Simulation summary

crystal, space group, case, functional, remark, ionization energy [eV]
LiNbO3-type LiO₃U(11-20) surface, -, 5.4 Å thin film, HSE06, -, 5.6
tetragonal AuI₄K₅(0 0 1) surface, I4/mmm, 17.3 Å thin film, r2SCAN, -, 5.4
trigonal Se₆Sn₂Zr, P-31m, "free-standing 2D crystal, 2L", r2SCAN, -, 6.4
Rb2CuTaSe4, Fddd, "(010) surface, 6.9 Å film", optB88-vdW, -, 4.4
orthorhombic BiCoO₃(1 0 0) surface, Pnma, 10.9 Å thin film, HSE06, -, 5.8
Pb3CdSSe3, -, "neutral Pb-on-Cd antisite in a sheet, 32-atom cell", BEEF-vdW, doubtful, 4.8
CaGa2SiN4, I-42m, "(100) surface, 12.3 Å film", TASK, -, 5.3
monoclinic Be₂HgS₆Zn₃(1 0 0) surface, C2, 11.1 Å thin film, sX-LDA, -, 6.8
monoclinic InIrO₄(0 0 1) surface, P2/c, 10.6 Å thin film, HSE06, -, 6.7
monoclinic Cl₃LiZn, C2/m, "free-standing 2D crystal, number of layers: 1", vdW-DF-cx, -, 7.9
orthorhombic HMgN(1 1 0) surface, Ama2, 3.5 Å thin film, PBEsol, -, 4.4
monoclinic La₂S₃(0 1 0) surface, C2/m, 12.6 Å thin film, r2SCAN, -, 5.2
rhombohedral Se₂V, R3m, "free-standing 2D crystal, 3L", r2SCAN+rVV10, doubtful, 5.5
AlGa₃PSb₃, -, "(11-20) surface slab, thickness ≈ 8 Å, indices referred to the ordered cell", PBEsol, -, 4.9
orthorhombic BiO₄P(1 0 0) surface, Cmcm, 10.5 Å thin film, r2SCAN, -, 7.6
monoclinic Br₂NbS₂, C2/m, "free-standing 2D crystal, 3L", rVV10, -, 5.6
perovskite CaO₃Pb(1 0 0) surface, -, 11.8 Å thin film, LDA, -, 6.3
CaSnS2, P4/nmm, "(100) surface, 8.1 Å film", r2SCAN, -, 4.8
ZrTiO4, P21, "(001) surface, 10.2 Å film", SCAN, -, 4.2
tetragonal ordered In₀.₄Al₀.₆Sb(1 0 0) surface, I-4m2, 4.5 Å thin film, HSE06, -, 5.3
monoclinic HgN₂(0 1 0) surface, C2/m, 8.7 Å thin film, LDA, -, 5.2
Lu2ZrO5, Cmcm, "(010) surface, 10.9 Å film", r2SCAN, -, 6.5
monoclinic BrCl₂LiMg(0 1 0) surface, P2₁/m, 9.4 Å thin film, WC, -, 6.9
Sb₂Te₅, -, "neutral Sb-on-Te antisite (SbTe) (4-fold site) in a sheet, 35-atom supercell", HSE06, -, 5.4
Cs2VOF5, I4mm, "(100) surface, 12.4 Å film", HSE06, "doubtful: the run may have ended in a false, metastable or unconverged electronic or spin state", 9.0
monoclinic Al₄As₄GaP(0 1 0) surface, Cm, 8.0 Å thin film, LDA, -, 5.6
monoclinic GaO₄V(0 0 1) surface, C2/m, 12.4 Å thin film, optB88-vdW, -, 7.2
orthorhombic BaF₄Mg(0 1 0) surface, Cmc2₁, 7.3 Å thin film, BEEF-vdW, -, 8.4
monoclinic As₂Cs₂In₂O(0 1 0) surface, C2/m, 6.5 Å thin film, r2SCAN, -, 3.9
trigonal Ge₃SeTe₂(11-20) surface, P3m1, 10.2 Å thin film, r2SCAN, -, 5.0
rhombohedral Cs₄HgP₂(11-20) surface, R-3m, 9.2 Å thin film, PBEsol, -, 2.4
orthorhombic BaF₄H₂O₂Te(1 0 0) surface, Pmn2₁, 8.2 Å thin film, r2SCAN, -, 7.2